Hf3 Se4 Te2 (Pm, monoclinic) was studied in rev-vdW-DF2, where its mixing enthalpy with respect to R-3m HfSe2 and R-3m HfTe2 equals 8.604 meV/atom.